Calculations on a t-Hf0.5Zr0.5O2 (110) slab in vacuum (P42/nmc, 6 cation layers) (hkl for a, b, c = 3.6, 3.6, 5.2 Å, Hf and Zr on alternating planes, 1 units of 3 O exchanged for 2 N on each face, per 26 Å² cell) with HSE06 on r2SCAN+rVV10 geometries (remark: not checked against measurements; it may have no barrier to the lower form; only metastable; the k-mesh can miss a band edge) yield a depth of the valence band maximum below the lower of the two surface vacuum levels of 5.76 eV, an EA (higher-vacuum-level surface) of 4.14 eV, an electron affinity (E_vac − EC), lower-E_vac surface of 2.40 eV and a theoretical band gap Eg (counting any surface states) of 3.35 eV.